Calculations on Fe$_7$PdPt$_6$ (space group P4/mmm) with MACE-MPA-0 (machine-learned potential) yield a G$_{VRH}$ of 84.97 GPa, an aggregate Young's modulus Y (VRH) of 223.2 GPa, a C$_{11}$ of 375.2 GPa, a C$_{12}$ of 100.8 GPa, a C$_{13}$ of 156.4 GPa and a C$_{33}$ of 236.4 GPa. Calculations on As$_2$Cs$_2$In$_2$O (space group C2/m) with MACE-MPA-0 (machine-learned potential) yield a G$_{VRH}$ of 14.74 GPa, an aggregate Young's modulus Y (VRH) of 36.73 GPa, a ν (Hill average) of 0.246, a polycrystalline longitudinal elastic wave velocity v$_l$ of 2.923 km/s, a transverse wave speed c$_T$ in a polycrystalline solid of 1.696 km/s and a Debye temperature (elastic) of 179.1 K. Calculations on rock-salt SrS (space group Fm-3m) with rev-vdW-DF2 yield a G$_{VRH}$ of 35.25 GPa, an aggregate Young's modulus Y (VRH) of 86.14 GPa, a C$_{11}$ of 120.5 GPa, a C$_{12}$ of 17.15 GPa, a C$_{44}$ of 27.16 GPa and a ν (Hill average) of 0.222. With EAM (force field), we obtain for Pd$_2$Pt$_3$ (space group I4/mmm) a G$_{VRH}$ of 63.66 GPa, an aggregate Young's modulus Y (VRH) of 177.1 GPa, a C$_{11}$ of 371.8 GPa, a C$_{12}$ of 204.5 GPa, a C$_{13}$ of 241.5 GPa and a C$_{33}$ of 320.3 GPa. Calculations on AsBa$_2$Na$_3$Sb$_2$Sr (space group Amm2) with PET-MAD-S 1.6 (machine-learned potential) yield a G$_{VRH}$ of 20.98 GPa, an aggregate Young's modulus Y (VRH) of 50.79 GPa, a highest phonon frequency at q = 0 for the cell used in the calculation of 189.4 1/cm, a ΔE$_{mix}$ vs. P$\bar{6}$2m Na$_3$Ba$_3$AsSb$_2$ and P$\bar{6}$2m Na$_3$Sr$_3$AsSb$_2$ of 0.815 meV/atom, a ν (Hill average) of 0.210 and a polycrystalline longitudinal elastic wave velocity v$_l$ of 3.675 km/s. Calculations on AgMg$_2$Y (space group F$\bar{4}$3m) with SevenNet-0 (machine-learned potential) yield a G$_{VRH}$ of 12.46 GPa, an aggregate Young's modulus Y (VRH) of 34.42 GPa, a C$_{11}$ of 56.50 GPa, a C$_{12}$ of 44.05 GPa, a C$_{44}$ of 19.77 GPa and a ν (Hill average) of 0.381. With Stillinger-Weber (force field), we obtain for Hg$_4$S$_5$Zn (space group I$\bar{4}$m2) a G$_{VRH}$ of 21.80 GPa, an aggregate Young's modulus Y (VRH) of 59.40 GPa, a C$_{11}$ of 112.2 GPa, a C$_{12}$ of 47.98 GPa, a C$_{13}$ of 58.35 GPa and a C$_{33}$ of 94.92 GPa. With PET-MAD-S 1.6 (machine-learned potential), we obtain for GaNb$_6$Pt (space group I4/mmm) a G$_{VRH}$ of 50.54 GPa, an aggregate Young's modulus Y (VRH) of 137.9 GPa, a C$_{11}$ of 277.2 GPa, a C$_{12}$ of 185.3 GPa, a C$_{13}$ of 87.04 GPa and a C$_{33}$ of 265.7 GPa. Calculations on Fe$_3$GeSn (space group R$\bar{3}$m) with r2SCAN (remark: doubtful) yield a G$_{VRH}$ of 50.42 GPa, an aggregate Young's modulus Y (VRH) of 129.9 GPa, a C$_{11}$ of 214.7 GPa, a C$_{12}$ of 81.29 GPa, a C$_{13}$ of 37.88 GPa and a C$_{33}$ of 185.8 GPa. With PET-MAD-S 1.6 (machine-learned potential), we obtain for Ga$_2$InNb$_4$Pd$_8$Tl (space group Fmmm) a G$_{VRH}$ of 42.04 GPa, an aggregate Young's modulus Y (VRH) of 114.2 GPa, a highest phonon frequency at q = 0 for the cell used in the calculation of 235.0 1/cm, a ΔE$_{mix}$ vs. Pmmm Nb$_2$Pd$_4$InGa and Pmmm Nb$_2$Pd$_4$TlGa of 3.715 meV/atom, a ν (Hill average) of 0.358 and a polycrystalline longitudinal elastic wave velocity v$_l$ of 4.222 km/s. Calculations on Co$_3$Fe$_3$Ni (space group R3m) with MEAM (force field) yield a G$_{VRH}$ of 68.94 GPa, an aggregate Young's modulus Y (VRH) of 184.5 GPa, a C$_{11}$ of 302.4 GPa, a C$_{12}$ of 141.4 GPa, a C$_{13}$ of 124.5 GPa and a C$_{33}$ of 327.8 GPa. With PET-OMAD-S (machine-learned potential), we obtain for Al$_4$AsCdP$_2$SbSe (space group Pm) a G$_{VRH}$ of 30.89 GPa, an aggregate Young's modulus Y (VRH) of 79.98 GPa, a highest phonon frequency at q = 0 for the cell used in the calculation of 421.2 1/cm, a ΔE$_{mix}$ vs. Pm CdAl$_4$SbAs$_3$Se and Pm CdAl$_4$SbP$_3$Se of -0.402 meV/atom, a ν (Hill average) of 0.295 and a polycrystalline longitudinal elastic wave velocity v$_l$ of 5.218 km/s. With SevenNet-0 (machine-learned potential), we obtain for MgAgO2 (space group Cmmm) a G$_{VRH}$ of 31.03 GPa, an aggregate Young's modulus Y (VRH) of 84.44 GPa, a ν (Hill average) of 0.361, a polycrystalline longitudinal elastic wave velocity v$_l$ of 5.106 km/s, a transverse wave speed c$_T$ in a polycrystalline solid of 2.384 km/s and a Debye temperature (elastic) of 344.5 K. With PET-MAD-S 1.6 (machine-learned potential), we obtain for CuAuIn4 (space group I422) a G$_{VRH}$ of 15.14 GPa, an aggregate Young's modulus Y (VRH) of 41.93 GPa, a ΔE$_{mix}$ vs. I4/mcm AuIn$_2$ and I4/mcm CuIn$_2$ of -1.628 meV/atom, a ν (Hill average) of 0.385, a polycrystalline longitudinal elastic wave velocity v$_l$ of 2.914 km/s and a transverse wave speed c$_T$ in a polycrystalline solid of 1.261 km/s. Calculations on Cl$_5$ILi$_4$Tl$_2$ (space group I$\bar{4}$2m) with MACE-MPA-0 (machine-learned potential) yield a G$_{VRH}$ of 5.31 GPa, an aggregate Young's modulus Y (VRH) of 14.34 GPa, a highest phonon frequency at q = 0 for the cell used in the calculation of 402.4 1/cm, a ΔE$_{mix}$ vs. P$\bar{4}$m2 Li$_2$TlI$_3$ and P$\bar{4}$m2 Li$_2$TlCl$_3$ of 24.21 meV/atom, a ν (Hill average) of 0.350 and a polycrystalline longitudinal elastic wave velocity v$_l$ of 2.438 km/s. Calculations on Ba3As (space group R-3m) with PET-OMat-S (machine-learned potential) yield a G$_{VRH}$ of 4.82 GPa, an aggregate Young's modulus Y (VRH) of 12.75 GPa, a C$_{11}$ of 24.04 GPa, a C$_{12}$ of 8.34 GPa, a C$_{13}$ of 4.79 GPa and a C$_{33}$ of 24.11 GPa. Calculations on Al$_2$LiPd$_6$Pt$_3$ (space group C2/m) with PET-OMAD-S (machine-learned potential) yield a G$_{VRH}$ of 61.91 GPa, an aggregate Young's modulus Y (VRH) of 166.5 GPa, a highest phonon frequency at q = 0 for the cell used in the calculation of 356.8 1/cm, a ΔE$_{mix}$ vs. P4/mmm LiPtPd$_2$ and P4/mmm AlPtPd$_2$ of 1.203 meV/atom, a ν (Hill average) of 0.345 and a polycrystalline longitudinal elastic wave velocity v$_l$ of 4.564 km/s. With PET-MAD-S 1.6 (machine-learned potential), we obtain for Au$_2$S$_3$SeSnSr (space group P1) a G$_{VRH}$ of 8.77 GPa, an aggregate Young's modulus Y (VRH) of 23.56 GPa, a highest phonon frequency at q = 0 for the cell used in the calculation of 339.3 1/cm, a ν (Hill average) of 0.344, a polycrystalline longitudinal elastic wave velocity v$_l$ of 2.470 km/s and a transverse wave speed c$_T$ in a polycrystalline solid of 1.206 km/s. Calculations on Cs2CdNiF6 (space group Fm-3m) with r2SCAN (remark: not the ground state) yield a G$_{VRH}$ of 35.61 GPa, an aggregate Young's modulus Y (VRH) of 92.08 GPa, a C$_{11}$ of 124.2 GPa, a C$_{12}$ of 49.10 GPa, a C$_{44}$ of 34.36 GPa and a highest spin moment of any atom of 1.764 μB. Calculations on Ga$_2$SeTe (space group C2/m) with rVV10 yield a G$_{VRH}$ of 14.69 GPa, an aggregate Young's modulus Y (VRH) of 37.43 GPa and a ν (Hill average) of 0.274. Calculations on Cu$_2$GaInS$_4$ (space group I$\bar{4}$2m) with PET-OMat-S (machine-learned potential) yield a G$_{VRH}$ of 29.77 GPa, an aggregate Young's modulus Y (VRH) of 78.24 GPa, a C$_{11}$ of 95.16 GPa, a C$_{12}$ of 60.73 GPa, a C$_{13}$ of 57.09 GPa and a C$_{33}$ of 91.32 GPa. With PET-OMat-S (machine-learned potential), we obtain for CsI$_5$Tl$_4$ (space group Immm) a G$_{VRH}$ of 4.91 GPa, an aggregate Young's modulus Y (VRH) of 12.92 GPa, a ν (Hill average) of 0.315, a polycrystalline longitudinal elastic wave velocity v$_l$ of 1.825 km/s, a transverse wave speed c$_T$ in a polycrystalline solid of 0.948 km/s and a Debye temperature (elastic) of 86.82 K. Calculations on FeMn$_2$Ni$_4$Pt (space group Cmmm) with MACE-MPA-0 (machine-learned potential) (remark: doubtful: it relaxed to a cell whose proportions differ from the given one's by over 8%) yield a G$_{VRH}$ of 77.81 GPa, an aggregate Young's modulus Y (VRH) of 200.1 GPa, a highest phonon frequency at q = 0 for the cell used in the calculation of 260.0 1/cm, a ΔE$_{mix}$ vs. Cmmm Mn$_3$PtNi$_4$ and Cmmm Fe$_3$PtNi$_4$ of 24.95 meV/atom, a ν (Hill average) of 0.286 and a polycrystalline longitudinal elastic wave velocity v$_l$ of 5.076 km/s. Calculations on VMoNi8 (space group P4/m) with MACE-MPA-0 (machine-learned potential) yield a G$_{VRH}$ of 88.35 GPa, an aggregate Young's modulus Y (VRH) of 232.8 GPa, a highest phonon frequency at q = 0 for the cell used in the calculation of 232.8 1/cm, a ΔE$_{mix}$ vs. I4/m MoNi$_4$ and I4/m VNi$_4$ of 9.069 meV/atom, a ν (Hill average) of 0.318 and a polycrystalline longitudinal elastic wave velocity v$_l$ of 6.092 km/s.